DFT results

With RPBE//r2SCAN+rVV10, we obtain for initially bare α-Al₂O₃(11̄02) with 1.6 × 10¹⁴ O atoms/cm² each replaced by 2 Br (1.22 nm² surface cell) (remark: a rebuilt layer, which a real surface needn't reach) a vacuum potential energy step change from the unmodified surface, relative to the deep-slab potential of 0.77 eV.

Calculations on initially adsorbate-free monoclinic ZrO₂(001) (restructured, HCl uptake of 0.9 molecules nm⁻²) (1.07 nm² surface cell) with HSE06//r2SCAN+rVV10 yield a vacuum potential energy step change from the unmodified surface, relative to the deep-slab potential of -0.26 eV.